Simulation summary

Formula	System	Theory	Remark	Isotropic ⁶⁹Ga hyperfine coupling [MHz]	Principal ⁶⁹Ga hyperfine value (smallest in size) [MHz]	Principal ⁶⁹Ga hyperfine value (middle in size) [MHz]	Principal ⁶⁹Ga hyperfine value (largest in size) [MHz]
Ga2O3 in the amorphous state	Ga atom (neighbours O at 1.81, 1.85 and 1.88 Å; H at 1.56 Å; nearest metal Ga at 3.08 Å; 1.56 Å from the defect) at an O vacancy holding one H (charge 0; as H on metal; the missing O was bonded to 3 Ga; nearest metals Ga at 1.9 Å, Ga at 2.1 Å, Ga at 2.3 Å, Ga at 3.1 Å and Ga at 3.1 Å)	HSE06 on r²SCAN geometries	not checked against measurements; a learned potential made the glass; this method's Ga and In couplings were 30 to 70% too small in two measured radicals; the isotropic part lacks core polarization; this form is never the stable one in HSE06	399	388	388	422